Computed values

low-density amorphous InGaZnO4 (mass density 5.53 g/cm³) containing an O_i defect, at a site where it rests at charge 0 as a peroxide ion, with O bonded to Zn at 1.89 Å, In at 2.10 Å, and O bonded to Ga at 1.88 Å, Zn at 2.13 Å / r²SCAN (remark: a learned potential made the glass; not checked against measurements, and a related check on crystals missed; a single hole may be bound too weakly; one site in one model; includes a lasting rearrangement of the glass) / effective correlation energy U: -0.16 eV